HI2 in C2/m by r2SCAN+rVV10 => ε′(633 nm) 0.50, imaginary part of the dielectric function at 633 nm 0.91
Ba3Zn4Ge2 in C2/m by r²SCAN (remark: metallic, and in good metals electrons carry most of the heat) => bulk modulus divided by modulus of rigidity 1.68, longitudinal speed of sound 3.64 km s⁻¹, speed of sound (transverse waves) 2.10 km s⁻¹, mean acoustic wave velocity 2.33 km s⁻¹, Debye characteristic temperature 229 K, minimum lattice contribution to the thermal conductivity 0.47 W/(m·K)